crystal & symmetry & case & functional & Bader charge of the Pt atom (defect charge +2) [e] & Bader charge of the Pt atom (defect charge +1) [e] \\
\hline
2H-molybdenum ditelluride & P63/mmc, No. 194 & substitutional platinum impurity at the molybdenum site (PtMo) & r²SCAN+rVV10 & -0.54 & -0.54 \\